Calculated properties

(0001) Cr3C2 surface (space group R-3c), 4.5 Å slab; DFT (PBEsol); magnetization M: 0.37 μB/atom
Ag2Al (space group P2/m), Li_{Ag} (next to 10 Ag and 2 Al), 1 of 16 replaced; HSE06 hybrid DFT; ΔE_sub: -0.60 eV
PtAu3, film with its surfaces parallel to the (110) planes, ~8 Å slab cut parallel to {100} of the cubic parent structure, with Ag occupying the outermost Au sites; r2SCAN meta-GGA; workfunction: 4.57 eV
CrS2 (space group R3m), two-dimensional structure, 2L; LAK; EA: 5.15 eV
MgFeIr2 (space group Fm-3m); r2SCAN meta-GGA; near-Fermi-level density of states (DOS, window half-width ≈ 0.4 eV): 0.488 states/eV per atom; spin polarisation near the Fermi level: 38.67 %; maximum spin magnetic moment on a single atom: 3.426 μ_B
Hf3TaSe8 (space group P-3m1), neutral Ta_{Hf} (site 1 of 2), 36-atom supercell, elemental reference states; r2SCAN+D3(BJ); defect formation energy: 2.22 eV
Rb4Li4SeSTe2 (space group I4mm); HSE06 hybrid DFT; calculated bandgap energy: 3.24 eV
(100) CdSn2Te3 surface (space group I4/mmm), 6.6 Å slab; r2SCAN meta-GGA; average nearest-neighbor distance: 3.007 Å; extent of the slab's atomic coordinates along the surface normal: 4.431 Å; shortest interatomic distance: 2.929 Å
Sn6SiO8 (space group F-43m), Ge_{Sn}, dopant: Ge, 4.17%; HSE06 hybrid DFT (remark: doubtful: the cells may differ in a second way, such as a distortion that only some of them made, so their differences needn't come from the stated change); calculated maximum bandgap in the neighbourhood of the Fermi energy: 2.173 eV; calculated HOMO-LUMO energy gap ΔEHL: 2.173 eV
In6AlGaSe6S2 (space group P1); rev-vdW-DF2; formation enthalpy: -0.55 eV/atom
NbNi (space group P4/mmm); r2SCAN meta-GGA; near-Fermi-level density of states (DOS, window half-width ≈ 0.2 eV): 0.885 states/eV per atom; avg. Fermi velocity vF: 4.547 10⁵ m/s
Ti2CO (space group P4/mmm); MACE-MPA-0 (machine-learned potential); θD^el: 875.3 K
FeAl5 (space group I4/mcm), neutral V_{Fe}, supercell of 24 atoms, under aluminum-rich conditions; HSE06 hybrid DFT (remark: doubtful: it includes the strain energy of another functional's geometry); defect formation energy: 0.89 eV
CaH2PbO2Br2 (space group Cm); MACE-MPA-0 (machine-learned potential); polycrystalline shear modulus in the Voigt-Reuss-Hill approximation: 7.74 GPa; polycrystalline Young's modulus (Hill): 21.13 GPa; VRH Poisson's ratio: 0.365; longitudinal sound speed in the polycrystalline material: 2.761 km s⁻¹; transverse acoustic velocity vT in polycrystalline form: 1.273 km s⁻¹; θD^el: 159.6 K
MgRuO3 (space group P6322); MACE-MPA-0 (machine-learned potential); atomic volume: 11.4 A^3/atom
K2PtTe2 (space group C2/m), Sb_{Te}, 1 of 14 replaced; HSE06 hybrid DFT; calculated maximum bandgap in the neighbourhood of the Fermi energy: 0.849 eV; calculated HOMO-LUMO energy gap ΔEHL: 0.849 eV; total spin magnetic moment of the cell: 1 μ_B; maximum spin magnetic moment on a single atom: 0.388 μ_B
K2PbZrTe4 (space group P2/m); r2SCAN meta-GGA; lattice parameter a: 7.934 Å; unit-cell parameter b: 4.424 Å; unit-cell parameter c: 8.451 Å
W3Mo4 (space group C2/m), (110) surface, 8.6 Å film; DFT (PBEsol); workfunction: 4.46 eV
YNiGa2 (space group Cmcm), (001) surface, 9.9 Å film; DFT (PBEsol); surface energy per unit area: 1.68 J/m2
xifengite (Fe5Si3), Li_{Fe} (15-fold site), 1 of 20 replaced; DFT (PBEsol); lattice parameter a: 6.618 Å; unit-cell parameter c: 4.618 Å; avg. dopant–NN distance (15 neighbors): 2.703 Å; per-atom volume change ΔV/V0: 0.411 %
Y6Ge2Se3S (space group P-1), neutral V_{Y} (next to 1 Ge, 2 S and 3 Se), 36-atom supercell, elemental reference states; MACE-MPA-0 (machine-learned potential); defect formation energy: 2.24 eV
BaPtSn3 (space group I4mm), neutral V_{Pt}, 25-atom supercell, elemental reference states; PET-MAD-S 1.6 (machine-learned potential); defect formation energy: 2.23 eV
MnCo3B2 (space group Fmm2), neutral Mn-on-Co antisite (next to 4 B, 7 Co and 4 Mn), 36-atom cell; r2SCAN meta-GGA; near-Fermi-level density of states (DOS, window half-width ≈ 0.4 eV): 0.525 states/eV per atom; spin polarisation near the Fermi level: -18.21 %; total spin magnetic moment of the cell: 41.38 μ_B; maximum spin magnetic moment on a single atom: 2.954 μ_B
(100) Np2Pt2In surface (space group P4/mbm), 7.6 Å slab; DFT-LDA (remark: not the ground state); workfunction: 3.47 eV